Simulation summary

BEEF-vdW on rev-vdW-DF2 geometries predicts that an ordered monolayer of the alkyne C20H38 (R-C≡CH → RCC* + ½ H2, R = octadecyl) on (111) face of bare copper (packing density 3.64 molecules/nm², 1 per supercell) (remark: not checked against measurements) has a SAM formation energy per molecule vs the unfunctionalized surface and gas-phase precursor (negative if exothermic) of -1.46 eV and a substrate work function before coating of 4.99 eV.